Simulation summary

1. tetragonal Ga1 Li2 O4 Sc1 in I-4, with the lattice vectors of Li2GaAlO4: HSEsol calculated band-gap energy 6.33 eV
2. tetragonal Cu1 Ga5 Zr1 in P4/mmm: mBEEF enthalpy of formation -0.32 eV per atom
3. trigonal Cu2 La1 Si2 Y1 in P-3m1: rev-vdW-DF2 density of states within about 0.2 eV of the Fermi energy 0.389 states/eV per atom
4. orthorhombic Co1 Ge1 in Pnma: PET-OMAD-S (machine-learned potential) min. optical phonon freq. at Γ (imag. as negative) 105.8 cm^-1
5. Mg2YSi2 in P4/mmm, -0.8% biaxial strain in the (001) plane: HSE06 calculated band-gap energy 0.00 eV
6. cubic Nb2 Ta1 Ti1 in F-43m: PBEsol B0 170 GPa
7. cubic Al1 Ir1 Nb1 Ti1 in F-43m: PBEsol (remark: not the ground state) V/N 15.4 Å³/atom
8. V4CoAg in P4/mmm, on the lattice of Ti4CoAg: PBEsol min. optical phonon freq. at Γ (imag. as negative) -122.3 cm^-1
9. CsPSSe2 in Immm: PBEsol enthalpy of formation -0.60 eV per atom
10. LiNbOsSn in F-43m: HSE03 calculated Eg^dir 1.776 eV, hole conductivity effective mass (directional harmonic mean) 0.452 mₑ
11. tetragonal In2 Rh1 in P4/mmm, with the lattice vectors of CoIn2: r2SCAN density of states within about 0.2 eV of the Fermi energy 0.407 states/eV per atom, ⟨vF⟩ 8.522 10⁵ m/s
12. MgZn2S2Se in P3m1, +0.5% biaxial strain in the (0001) plane: PBEsol V/N 21.5 Å³/atom